{"compound": "shorted metal-ferroelectric-metal structure of Pca2_1 HfO2(001) with W(110) as top and bottom electrodes", "system": "8 cation planes thick, bcc W strained to fit the film, abrupt single-domain model, polarization counted from cubic fluorite, with 1 O removed for each outermost cation at its top interface, polarized away from the top interface", "method": "RPBE on r2SCAN+rVV10 geometries", "remark": "not checked against measurements", "normal component of the electric field within the film (negative if directed against the polarisation) [MV/cm]": 3.6}